First-principles data

crystal; space group; case; method; remark; result
clean β-Si3N4(0001) surface; -; C atom (bonded to 3 H and Al) of intact adsorbed AlMe3, coverage 0.67 per nm²; HSE06 ΔSCF on r2SCAN+rVV10 geometries; "not checked against measurements; the surface is metastable, as it has a lower form; at best metastable, as a reacted form is lower"; C 1s binding energy shift relative to C bonded to 3 H and Al in gas-phase trimethylaluminum 0.92 eV
[Ta(NCS)(OH)4(H2O)] in aqueous solution; -; "distorted octahedral, singlet, ligand bound by 1 N; ligand, in any protonation state: thiocyanate"; ωB97M-V/SMD//B3LYP-D4 with no outer waters; -; "Ta–ligand Wiberg bond order (N donor) 0.49; Ta–OH Wiberg bond index (min) 0.89; Ta–OH Wiberg bond order (highest value) 0.99; Wiberg bond index between tantalum and the aqua ligand 0.28"
amorphous In-Ga-Zn oxide (In:Ga:Zn = 1:3:6); -; O atom (neighbours Ga at 1.83 Å (which has 4 O), Zn at 1.99 Å (4 O), Zn at 2.08 Å (5 O), Ga at 2.21 Å (5 O)), defect-free, quenched sample 2, 1 eV broadening, energy scale calibrated to ZnO's measured peak; r2SCAN with half a core hole; "not checked against measurements; a learned potential made the glass"; "peak absorption cross section at the oxygen K edge (1st peak out of 3) 1.30 Mb; cross section at the 2nd of 3 maxima in the O K-edge NEXAFS 0.83 Mb; σ_abs at the 3rd of 3 O K-edge peaks 0.53 Mb"
gas-phase reaction e + AsFBr → AsBr + F⁺ + 2e; -; -; CCSD(T)//ωB97X-D3(BJ); not checked against measurements; thermodynamic threshold (T = 0 K) 21.60 eV
3C-SiC; F-43m; V_C-V_Si pair, 3C polytype, charge 0, spin 1, about C3v symmetry, nucleus: Si with 4 C at 1.88 to 1.89 Å, 4.67 Å from the atom with the most spin, mean of 6 alike; DD-PBE0 on HSE06 geometries; the isotropic part lacks core polarization; "A_iso(²⁹Si) -1.89 MHz; anisotropic HF interaction constant b for ²⁹Si (defined by A∥ = a + 2b) -0.46 MHz"
N on O's site in amorphous InGaZnO4; -; at an O site originally bonded to Ga at 1.81 Å, Zn at 2.00 Å, In at 2.10 Å, Fermi level at the conduction band minimum, against ½N2 and ½O2; HSE; "a learned potential made the glass; not checked against measurements, and a related check on crystals missed; a single hole may be bound too weakly; one site in one model"; formation energy in charge state 0 4.84 eV
an N dangling bond (backed by two Si) with added H near the interface of Si3N4 on Si(001); -; 3.4 Å into the amorphous Si3N4 from interface 1; HSE; one site in one model; total spin moment in charge state 0 0.00 μ_B
pseudomorphic Ir on Cu(100); -; 1 monolayer; r2SCAN+rVV10; -; "WF 5.81 eV; minimum interatomic distance between the first monolayer and substrate Cu 2.65 Å; Bader charge per atom in the first layer -0.19 e; size of the outermost atomic layer's Hirshfeld spin moment, per atom 0.00 μ_B; first moment of the top layer's d-projected DOS relative to EF -2.27 eV"